First-principles data

r²SCAN+rVV10 predicts that an Ag (001)/lithiophosphate-type Li₃PO₄ (010) stack has an interfacial distance of 2.56 Å.

r²SCAN+rVV10 gives InP (110) (F4̄3m) with a ZrSi₂ (021) (Cmcm) overlayer, fit 2 a closest atomic contact across the interface of 2.21 Å and an interface dipole barrier of 0.670 eV.

r²SCAN+rVV10 predicts that P63mc ZnO(10-10) on I4/mmm Na2HgO2(001) has an interfacial work of separation of 0.840 J/m², a closest atomic contact across the interface of 2.07 Å and an interface dipole barrier of 2.60 eV.

r²SCAN+rVV10 with HSE06 band edges predicts that Sr₃GeO (010) (Pnma) on CdS (112̄0) (P6₃mc) has a VBM of the film relative to the substrate of 1.43 eV and a CBM of the film relative to the substrate of -0.101 eV.

r²SCAN+rVV10 with HSE06 band edges predicts that I4/mmm SnF4(001) on Fm-3m PbTe(100) has a VBM of the film relative to the substrate of -5.60 eV and a CBM of the film relative to the substrate of -0.438 eV.

r²SCAN predicts that amorphous Al0.9Sc0.1O1.5 on GaN (remark: a learned potential made the glass) has a ρ (insulator) of 2.88 g/cc and an optical dielectric constant of the insulator of 2.71.

r²SCAN+rVV10 gives La₂O₂Se (011̄1) (P3̄m1) with a Nd (0001) (P6₃/mmc) overlayer a closest atomic contact across the interface of 2.37 Å and an interface dipole barrier of 1.06 eV.

r²SCAN+rVV10 predicts that GaAs (110) (F4̄3m) with a CsPbCl₃ (110) (Pm3̄m) overlayer has an interfacial work of separation of 0.432 J/m², a closest atomic contact across the interface of 2.35 Å and an interface dipole barrier of -0.622 eV.